Simulation summary

Compound, Case, Theory, Remark, Calculated minority-spin in-gap impurity band centroid above the valence band edge [eV], Calculated offset from the valence band maximum to the lower edge of the minority-spin in-gap dopant band [eV], Calculated height of the minority-spin in-gap dopant band top above the VB edge [eV], Occupancy of the minority-spin in-gap impurity band [%], Percentage carbon character of the dopant-induced in-gap band in the minority spin channel [%], Projection of the spin-down (minority) in-gap impurity band onto the atoms adjacent to C [%]
"C-substituted GaAlAs₂ (P-4m2, 6.25% of Al atoms replaced, dopant density 6.8×10²⁰ cm⁻³)", "chemically ordered alloy, periodic neutral impurities, r2SCAN lattice of the undoped host, spin-orbit coupling neglected", TASK on r2SCAN geometries, not checked against measurements, 1.67, 1.39, 1.76, 2, 22, 38